According to EAM (force field), FeCo2Pd (No. 99) has a second-order elastic constant C44 of 98.53 GPa.
According to rev-vdW-DF2, ordered MgAl0.5In0.5 (No. 10) has a cell volume per atom of 22.3 A^3/atom.
At the GGA-PBEsol level, Pt2Mo-type MoNi2(001) surface (thickness t = 7.6 Å) shows an average nearest-neighbour interatomic distance of 2.501 Å, a slab thickness between the outermost nuclei of 6.207 Å and a smallest interatomic separation of 2.490 Å.
According to r²SCAN, BiCu(11-20) surface (No. 194) (thickness t = 6.6 Å) has an E_vac − E_F of 4.44 eV.